Computed values

Q: What does r2SCAN shifted to the HSE06 gap give for monoclinic Br1 F7 Rb2 (space group #15)?
A: The long-wavelength limit of the optical refractive index n∞ is 1.70, the high-frequency dielectric constant ε∞ is 2.90, the optical constant n at 589 nm is 1.75, the long-wavelength Δn is 0.078, the optical anisotropy Δn (589 nm) is 0.095 and the Abbe number is 23.

Q: What does r2SCAN shifted to the HSE06 gap give for monoclinic Ge3 O8 Zn2 (space group #12)?
A: The long-wavelength limit of the optical refractive index n∞ is 1.87, the high-frequency dielectric constant ε∞ is 3.48, the optical constant n at 589 nm is 1.89, the long-wavelength Δn is 0.043, the optical anisotropy Δn (589 nm) is 0.044 and the Abbe number is 51.